DFT results

According to LAK, ordered AuCNTe0.5Se0.5 (P3m1, No. 156) has a computed E_gap of 0.00 eV.

According to MS-PBEl, ScRuZn5 intermetallic (P4/mmm, No. 123) (-2.4% biaxial strain in the (001) plane) has a computed E_gap of 0.00 eV.

According to hybrid DFT (HSE06), SnAsTe3 (P2_1/m, No. 11) has a computed E_gap of 0.00 eV.

According to sX-LDA, B6NP4As (P3m1, No. 156) has a computed E_gap of 0.70 eV.